Hf2Ir3Sn2 (R3m, #160), Mössbauer signal from 119Sn nuclei / r2SCAN / mean isomer shift δ with respect to CaSnO3 or SnO2 1.30 mm/s
Li2Sn3(P2O7)2 (P-1, #2), Mössbauer signal from 119Sn nuclei / r2SCAN / mean isomer shift δ with respect to CaSnO3 or SnO2 3.97 mm/s
Sr3CuSn3 (C2/m, #12), Mössbauer signal from 119Sn nuclei / r2SCAN / mean isomer shift δ with respect to CaSnO3 or SnO2 1.97 mm/s
Nb12RuSn3 (Pmmm, #47), Mössbauer signal from 119Sn nuclei / r2SCAN / mean isomer shift δ with respect to CaSnO3 or SnO2 1.42 mm/s
Nd3Pd5Sn5 (C2/m), 119Sn Mössbauer spectrum / r2SCAN / mean isomer shift δ with respect to CaSnO3 or SnO2 1.81 mm/s
La4Sn5Ge2 (P2/m), 119Sn Mössbauer spectrum / r2SCAN / mean isomer shift δ with respect to CaSnO3 or SnO2 2.22 mm/s
Hf3Cu4Sn4 (I-42m, #121), Mössbauer signal from 119Sn nuclei / r2SCAN / mean isomer shift δ with respect to CaSnO3 or SnO2 1.61 mm/s
ScV6Sn6 (P6/mmm, #191), Mössbauer signal from 119Sn nuclei / r2SCAN / mean isomer shift δ with respect to CaSnO3 or SnO2 1.79 mm/s
Y2PdSn2 (C2/m, #12), Mössbauer signal from 119Sn nuclei / r2SCAN / mean isomer shift δ with respect to CaSnO3 or SnO2 1.75 mm/s
Ba2Pt2GaSn3 (Cm, #8), Mössbauer signal from 119Sn nuclei / r2SCAN / mean isomer shift δ with respect to CaSnO3 or SnO2 2.01 mm/s
AgMgSn2Te4 (P2/m, #10), Mössbauer signal from 119Sn nuclei / r2SCAN+rVV10 / mean isomer shift δ with respect to CaSnO3 or SnO2 3.23 mm/s
AuSn5Se4 (I4/mmm), 119Sn Mössbauer spectrum / r2SCAN+rVV10 / mean isomer shift δ with respect to CaSnO3 or SnO2 3.34 mm/s
Sr2CaSn5 (Cmcm, #63), Mössbauer signal from 119Sn nuclei / r2SCAN / mean isomer shift δ with respect to CaSnO3 or SnO2 2.25 mm/s
CrSn2V3(PO4)6 (P1, #1), Mössbauer signal from 119Sn nuclei / r2SCAN / mean isomer shift δ with respect to CaSnO3 or SnO2 4.02 mm/s
Sr2CaPd4Sn3 (P-4m2, #115), Mössbauer signal from 119Sn nuclei / r2SCAN / mean isomer shift δ with respect to CaSnO3 or SnO2 1.79 mm/s
Sn2SbAs (R3m), 119Sn Mössbauer spectrum / r2SCAN+rVV10 / mean isomer shift δ with respect to CaSnO3 or SnO2 2.60 mm/s
Li7Sn2 (Cmmm, #65), Mössbauer signal from 119Sn nuclei / r2SCAN / mean isomer shift δ with respect to CaSnO3 or SnO2 1.79 mm/s
Sn3Te2Se (P-3m1, #164), Mössbauer signal from 119Sn nuclei / r2SCAN+rVV10 / mean isomer shift δ with respect to CaSnO3 or SnO2 3.55 mm/s
Ca3PdSn5 (P-62m, #189), Mössbauer signal from 119Sn nuclei / r2SCAN / mean isomer shift δ with respect to CaSnO3 or SnO2 2.21 mm/s
InSn2Bi (Pmmn), 119Sn Mössbauer spectrum / r2SCAN+rVV10 / mean isomer shift δ with respect to CaSnO3 or SnO2 2.56 mm/s
Sn3S (Pmm2, #25), Mössbauer signal from 119Sn nuclei / r2SCAN+rVV10 / mean isomer shift δ with respect to CaSnO3 or SnO2 2.62 mm/s
Sr2PdSn3 (Cm, #8), Mössbauer signal from 119Sn nuclei / r2SCAN / mean isomer shift δ with respect to CaSnO3 or SnO2 2.13 mm/s
Li4Mn3Ti3Sn2O16 (Cm), 119Sn Mössbauer spectrum / r2SCAN / mean isomer shift δ with respect to CaSnO3 or SnO2 0.19 mm/s
Mg2Sn5 (Pmmn), 119Sn Mössbauer spectrum / r2SCAN / mean isomer shift δ with respect to CaSnO3 or SnO2 2.55 mm/s